With r2SCAN, we obtain for PtRb2C6N6 (space group No. 162) a Debye characteristic temperature from elastic data of 148.8 K.
Calculations on C12H8N2O4 (space group No. 2) with LDA yield a conduction-band effective mass of 0.95 mₑ.
Calculations on Co2Cu2Ni (space group P-1) with PBEsol yield a DOS near EF (about ±0.4 eV) of 0.994 states/eV per atom, a spin polarisation in the vicinity of the Fermi level of -62.53 % and a largest single-site spin moment (m_max) of 1.659 μB.
Calculations on SnV7 (space group No. 139) with MS1 yield an E_form of -0.09 eV/atom.
Calculations on Y4CNS2 (space group No. 10) (+1.6% biaxial strain in the (001) plane) with LDA yield a DOS near EF (about ±0.2 eV) of 0.222 states/eV per atom.
Calculations on La2ScSn2 (space group Immm) with PBEsol yield a bulk modulus B0 of 62 GPa.
Calculations on Li9BiSb2 (space group Immm) (-0.75% biaxial strain in the (001) plane) with mTASK yield a reciprocal of the direction-averaged inverse hole effective mass of 0.311 mₑ.
With LDA, we obtain for Sn4Ga3AlTe4 (space group No. 6) (remark: doubtful: it includes the strain energy of another functional's geometry) an E_form of -0.17 eV/atom.